Simulation summary

## C40 NbSi2, (0001) surface plane, d_slab = 13.1 Å
GGA-PBEsol results
density of electronic states g(E) within roughly 0.2 eV on either side of the Fermi level: 0.647 states/eV per atom

## HfZr2Ti3N6 in No. 8
PET-MAD-S 1.6 (machine-learned potential) results
heat of formation: -1.94 eV/atom

## HfB2, (11-20) slab, thickness ≈ 8 Å
r2SCAN meta-GGA results
density of electronic states g(E) within roughly 0.2 eV on either side of the Fermi level: 0.397 states/eV per atom

## Si6C5Sn in Pmm2
GGA-PBEsol results
volume per atom: 12.1 Å3/atom

## D019 Fe3Ga in P63/mmc, (0001) surface, 6.2 Å film
GGA-PBEsol results
surface energy γ: 2.20 J/m²

## TiHfCN in No. 160, (11-20) surface plane, d_slab = 9.5 Å
GGA-PBEsol results
WF: 3.40 eV

## N-phase NaNbO3
B3LYP results
calculated maximum gap around the Fermi energy: 4.435 eV
calculated highest occupied to lowest unoccupied eigenvalue gap: 4.435 eV
lab value: NaNbO3 (Pbcm): band gap 3.4 eV (photoconductivity)

## LaLuAl2O6 in No. 146
GGA-PBE results
transverse elastic wave velocity in the polycrystal: 3.814 km s⁻¹
θD^el: 570.1 K

## Pb3GeSi8 in No. 8
GGA-PBEsol results
volume per atom: 24.4 Å3/atom

## RbKCu2O4 in No. 38
GGA-PBEsol results
remark: doubtful
mh* (harmonic average over directions): 2.406 mₑ

## Al2NP in R3m, neutral N vacancy, 28-atom cell, from the pure elements
r2SCAN meta-GGA results
remark: doubtful: it includes the strain energy of another functional's geometry
ΔEf: 4.12 eV

## CoNiGeSi3 in No. 160, (11-20) surface plane, d_slab = 3.8 Å
GGA-PBEsol results
density of electronic states g(E) within roughly 0.2 eV on either side of the Fermi level: 0.514 states/eV per atom

## CsRbK2Se6 in No. 8
PBE+D3(BJ) results
calculated band-gap energy: 0.73 eV

## SnS2 in No. 227, (001) surface plane, d_slab = 7.9 Å
PET-OMat-S+D3(BJ) (machine-learned potential) results
surface energy γ: 0.52 J/m²

## 2H-Si, (11-20) surface plane, H-passivated thin film, t = 9.6 Å
PW91 results
calculated minimum direct band gap: 1.707 eV
lab value: bulk Si (phase not stated): smallest direct gap 3.4 eV (4.2 K, at Γ point)

## MgO, (0001) film, about 11 Å thick
HSE06@PBE results
electron affinity: 1.98 eV